According to r2SCAN+rVV10, ordered Hg<sub>0.5</sub>Zn<sub>0.5</sub>Br<sub>2</sub> (space group R-3m) has an incompressibility of 23 GPa.

At the r2SCAN+rVV10 level, BaSn<sub>2</sub>Sb<sub>2</sub> (space group R-3m) shows an incompressibility of 39 GPa.

According to DFT-r2SCAN, CsBa<sub>5</sub>Ta<sub>4</sub>Nb<sub>2</sub>O<sub>18</sub> (space group P-6m2) has an incompressibility of 158 GPa.

According to r2SCAN+rVV10, Cu<sub>2</sub>ZnGeTe<sub>4</sub> (space group I-42m) has an incompressibility of 57 GPa.

According to DFT-r2SCAN, PdP2 (space group Pa-3) has an incompressibility of 152 GPa.

At the DFT-r2SCAN level, MgSe<sub>2</sub> (space group Pnnm) shows an incompressibility of 53 GPa.

According to DFT-PBEsol, Ti<sub>2</sub>NbC<sub>2</sub>N (space group P6<sub>3</sub>/mmc) has an incompressibility of 294 GPa.

At the DFT-PBEsol level, Pd2AgSi3Sb2P6 (space group I-42m) shows an incompressibility of 97 GPa.

According to DFT-r2SCAN, V<sub>3</sub>SiC (space group Cmcm) has an incompressibility of 230 GPa.

According to DFT-r2SCAN, ZrNb<sub>2</sub>C<sub>3</sub> (space group Immm) has an incompressibility of 284 GPa.

According to DFT-r2SCAN, HfZrIr<sub>2</sub>Sb<sub>2</sub> (space group P-4m2) has an incompressibility of 165 GPa.

According to r2SCAN+U, K<sub>3</sub>Li<sub>2</sub>Cu<sub>3</sub>Ti<sub>4</sub>O<sub>12</sub> (space group C2/m) has an incompressibility of 106 GPa.

At the DFT-r2SCAN level, ScMo<sub>2</sub>C<sub>2</sub>H (space group Imm2) shows an incompressibility of 170 GPa.

At the DFT-r2SCAN level, ordered W<sub>0.5</sub>Mo<sub>0.5</sub>B<sub>2</sub> (space group R3m) shows an incompressibility of 324 GPa.

According to DFT-r2SCAN, Li5Ni4GaTi2O12 (space group C2) has an incompressibility of 160 GPa.

According to DFT-r2SCAN, AlCl3 (space group Fddd) has an incompressibility of 27 GPa.

According to r2SCAN+rVV10, KSnSb (space group P6<sub>3</sub>mc) has an incompressibility of 26 GPa.

At the r2SCAN+rVV10 level, LaSbTe (space group Pnma) shows an incompressibility of 57 GPa.

At the DFT-r2SCAN level, Mg3Zr12N16 (space group Im-3m) shows an incompressibility of 243 GPa.

According to r2SCAN+rVV10, Cs<sub>2</sub>HgSiTe<sub>4</sub> (space group C2/c) has an incompressibility of 19 GPa.

At the DFT-r2SCAN level, HgBe<sub>4</sub>I<sub>10</sub> (space group I-4) shows an incompressibility of 4 GPa.

According to r2SCAN+U, TlCo<sub>4</sub>NbO<sub>7</sub> (space group P6<sub>3</sub>mc) has an incompressibility of 155 GPa.

At the DFT-r2SCAN level, Li<sub>5</sub>Sc<sub>4</sub>NbRh<sub>4</sub>HgSn<sub>5</sub> (space group I-4) shows an incompressibility of 108 GPa.

According to r2SCAN+rVV10, LiAlGe2As4 (space group I-4) has an incompressibility of 61 GPa.